Simulation summary

crystal; symmetry; system; theory; remark; result
HfZr2TaSe8; P2/m, monoclinic; uniaxial [001] strain of -3.6%, laterally clamped; PBE+D3(BJ); -; "D(E) averaged from about 0.4 eV below to about 0.4 eV above EF 0.289 states/eV per atom; strain energy per atom 6.421 meV/atom; applied uniaxial stress (σ > 0 for tension) -2.602 GPa"
Ti3Nb3Al2C4; P-3m1, trigonal; biaxial ε∥ = +1%, (0001) plane; rSCAN; -; "D(E) averaged from about 0.4 eV below to about 0.4 eV above EF 0.309 states/eV per atom; strain energy per atom 3.214 meV/atom; mean in-plane stress (negative in compression) 4.076 GPa"
ordered Sn0.875Si0.125C; P3m1, trigonal; using the Ge7SiC8 cell parameters; rSCAN; -; D(E) averaged from about 0.4 eV below to about 0.4 eV above EF 0.166 states/eV per atom
La2IrIn8; P4/mmm, tetragonal; -; r²SCAN; -; D(E) averaged from about 0.4 eV below to about 0.4 eV above EF 0.380 states/eV per atom
HfNbV2O8; C2/m, monoclinic; +2.4% equibiaxial strain in (100), other strain components zero; GGA-PBE; doubtful; "D(E) averaged from about 0.4 eV below to about 0.4 eV above EF 0.506 states/eV per atom; spin polarization near the Fermi level 99.36 %"
Ta2Nb2Se5Te3; P3m1; -; PBE+D3(BJ); doubtful; D(E) averaged from about 0.4 eV below to about 0.4 eV above EF 0.779 states/eV per atom
ZrTaCu2; P4mm, tetragonal; biaxial ε∥ = +1%, (001) plane; GGA-PBEsol; -; "D(E) averaged from about 0.4 eV below to about 0.4 eV above EF 0.897 states/eV per atom; strain energy per atom 1.030 meV/atom; mean in-plane stress (negative in compression) 0.776 GPa"
Si5C7; Cm, monoclinic; biaxial ε∥ = -1%, (010) plane; r2SCAN+D3(BJ); -; D(E) averaged from about 0.4 eV below to about 0.4 eV above EF 0.083 states/eV per atom